a-InGaZnO4 (cooling rate 3 K/ps), Ga atom (bonded to 4 O; to 5 O without the defect; 1.77 Å from the defect) at an O vacancy (charge 0; the missing O was bonded to 1 In, 1 Ga and 2 Zn; nearest metals In at 1.5 Å, Ga at 1.8 Å, Zn at 2.2 Å, Zn at 2.7 Å and Ga at 3.5 Å); HSE06 on r2SCAN geometries (remark: such values missed their lab check; a learned potential made the glass; includes a lasting rearrangement of the glass); gallium-71 quadrupolar coupling C_Q 12.4 MHz